When the Fe-Co-Pt compound Fe3Co2Pt (P-3m1) is calculated with vdW-DF2, the net spin moment is 2.09 μ_B/atom.